DFT results

With DFT (r2SCAN), we obtain for PdPt5B4 [C2] a Pt–neighbour distance averaged over the 4 closest atoms of 2.196 Å and a Pd–neighbour distance averaged over the 4 closest atoms of 2.257 Å. Calculations on monoclinic Pd5PtB4 [C2] with DFT (r2SCAN) yield a Pt–neighbour distance averaged over the 4 closest atoms of 2.137 Å and a Pd–neighbour distance averaged over the 4 closest atoms of 2.186 Å. With DFT (r2SCAN), we obtain for PtAgO2 [P2/m] a Pt–neighbour distance averaged over the 4 closest atoms of 2.029 Å.